H-terminated Si(111) (one H per surface Si atom), etch step (*Si)SiI3 + H2O(g) → *SiH + SiI3(OH)(g) (H2O breaking the last Si-Si back bond), cell area 1.15 nm² | r²SCAN+rVV10 (remark: not checked against measurements) | adsorption energy E_ads before reaction (negative = exothermic): -0.23 eV | ΔE_rxn with reactants and products at infinite separation: -0.56 eV | ΔE_rxn from isolated reactants to adsorbed products (before desorption): -0.94 eV | desorption energy E_des of the volatile product: 0.38 eV
amorphous SiO₂ surface bearing 4.1 OH per square nanometer, etch step (*O)3SiF + FNO(g) → (*O)2SiF2 + *ONO (FNO breaking the Si-O back bond), site: Si, initial bonds: F 1.58 Å, O 1.60 Å, O 1.61 Å, O 1.63 Å, bond broken: 1.60 Å, cell area: 1.45 nm² | HSE06-D3(BJ)//r²SCAN+rVV10 with a CCSD(T) cluster correction (remark: not checked against measurements; one patch of a glass that a learned potential made; one site of one small amorphous model; the reference surface relaxed to a lower form; the surface is metastable, as it has a lower form) | adsorption energy E_ads before reaction (negative = exothermic): -0.40 eV | ΔE_rxn from isolated reactants to product: 0.05 eV